Calculated properties

When intermetallic Zr₃TiCd₂Au₂ (P2₁/m) is calculated with r2SCAN, the mean nearest-neighbour (NN) distance of titanium for a coordination number of 9 is 2.947 Å and the mean nearest-neighbour (NN) distance of zirconium for a coordination number of 9 is 3.042 Å.